Computed values

formula & symmetry & system & functional & remark & result \\
\hline
YAl$_3$N$_4$ & Cm, No. 8 & K incorporated on the Al sublattice (K$_{\mathrm{Al}}$), chemically ordered alloy, 2a site, 4 N neighbors, mean bond length 1.95 Å, elemental reservoirs & r²SCAN with HSE06 band edges & not checked against measurements & formation energy with Fermi level in mid gap 6.05 eV; most stable charge with Fermi level in mid gap -2 e \\
MgZn$_7$Se$_8$ & F$\bar{4}$3m, No. 216 & Cu in an interstitial position (Cu$_{\mathrm{i}}$), ordered alloy, chemical potentials referenced to the elemental phases & r²SCAN with HSE06 band edges & a lower state may be missing; not checked against measurements & formation energy with Fermi level in mid gap 1.22 eV; most stable charge with Fermi level in mid gap 1 e \\
MgZnO$_2$ & Pmc2$_1$, No. 26 & Co in an interstitial position (Co$_{\mathrm{i}}$), ordered alloy, chemical potentials referenced to the elemental phases & DFT-HSE06 & a lower state may be missing; a hybrid suits this metal reservoir poorly; not checked against measurements & formation energy with Fermi level in mid gap 1.16 eV; most stable charge with Fermi level in mid gap 2 e; formation energy with Fermi level at valence band top (charge +2) -2.71 eV; formation energy with Fermi level at valence band top (charge +1) 0.13 eV \\
Al4Sb3As & P-43m & Y on Al's site, an ordered alloy, with the pure elements as reservoirs & rev-vdW-DF2 with HSE06 band edges & not checked against measurements & formation energy with Fermi level in mid gap -0.02 eV; most stable charge with Fermi level in mid gap 0.00 e \\